Calculated properties

formula & space group & system & functional & remark & result \\
\hline
monoclinic HfO2 & P21/c & Sc on Hf's site, in the growth that favours it most, with chemical potentials relative to the elements of -8.01 eV for Sc and -9.21 eV for Hf & r2SCAN with HSE06 band edges + a polaron self-interaction correction & not checked against measurements & formation energy with Fermi level at valence band top (charge 0) 1.67 eV \\
dried non-crystalline SiO$_{2}$ featuring exposed, strained Si sites and free OH groups at an areal density of 1.4 nm⁻² & - & reaction PCl3 → PCl2* + Cl* (opening one of the surface's Si-O bonds), 1.45 nm² periodic slab, gas held at 10 Pa & transition-state theory on HSE06-D3(BJ)//r2SCAN+rVV10 & r2SCAN+rVV10 missed its lab check on sticking probabilities; one patch of a glass that a learned potential made; the product can fall back, so it assumes a further step that takes 1 s; the slab has a lower form & log10 of the net rate per site in s⁻¹, ignoring competing reactions (150 °C) 1.6; log10 of the net rate per site in s⁻¹, ignoring competing reactions (250 °C) 1.2; log10 of the net rate per site in s⁻¹, ignoring competing reactions (350 °C) 0.5; log10 of the net rate per site in s⁻¹, ignoring competing reactions (450 °C) -1.3 \\
TiC & Fm-3m, cubic & vacancy-mediated migration of Zn, substituting for C, as a complex with a vacant C site & PBEsol on r2SCAN geometries & not checked against measurements & solute-vacancy binding energy (positive if they attract) 0.10 eV \\
YNi2B2C & I4/mmm & r2SCAN structure & r²SCAN & - & mean Fermi velocity 4.49 ×10⁵ m/s \\